Computed values

[MACE-MPA-0 (machine-learned potential)] cubic ZrVCr4 in F-43m, #216: average volume per atom = 14.0 Å³ per atom
[TPSS] tetragonal Ba3CaH4N4 in I4mm, #107: average volume per atom = 16.2 Å³ per atom
[GFN1-xTB (tight binding)] tetragonal Ge3Sn in P-4m2, #115: average volume per atom = 26.1 Å³ per atom
[DFT (LDA)] Al4As3Sb in R3m: average volume per atom = 23.8 Å³ per atom